Simulation summary

When O on As's site next to Si on Ga's site in zinc-blende GaAs (F-43m) (charge +1, spin 1/2, about C1 symmetry, nucleus: As with 4 Ga at 2.44 to 2.46 Å, 2.46 Å from the atom with the most spin) is calculated with HSE06 (remark: this charge is never the stable one; the isotropic part lacks core polarization; in a test radical the isotropic part was over 25% off the all-electron value), the ⁷⁵As isotropic hyperfine coupling constant a$_{iso}$ is 83.3 MHz and the ⁷⁵As anisotropic hyperfine constant b (A∥ = a + 2b) is 16.2 MHz.